aqueous [Ti(C4H3O6)(OH)3(H2O)]²⁻, distorted octahedral, singlet, ligand bound by 1 alcohol O and 1 carboxyl O, protonated at alcohol O; ligand, in any protonation state: L-tartrate; B3LYP-D4/C-PCM with no outer waters; harmonic frequency of the highest-energy normal mode: 3821 cm⁻¹